Task: estimate the r2SCAN+rVV10 result for RbLi2(NH2)3 [No. 63].
Answer: average Bader volume of Rb 26.9 Å³, average Bader volume of Li 3.1 Å³, average Bader volume of N 19.7 Å³ and average Bader volume of H 4.6 Å³

Task: estimate the r²SCAN result for NaCaTaO4 [No. 63].
Answer: average Bader volume of Na 9.0 Å³, average Bader volume of Ca 12.1 Å³, average Bader volume of Ta 12.2 Å³ and average Bader volume of O 18.1 Å³

Q: What does r²SCAN give for VNi14Sn [No. 123]?
A: The average Bader volume of V is 9.4 Å³, the average Bader volume of Ni is 11.1 Å³ and the average Bader volume of Sn is 13.9 Å³.

Q: What does r²SCAN give for ordered Ba0.5Sr0.5TiO3 [No. 107]?
A: The average Bader volume of Ba is 19.9 Å³, the average Bader volume of Sr is 16.0 Å³, the average Bader volume of Ti is 6.9 Å³ and the average Bader volume of O is 12.5 Å³.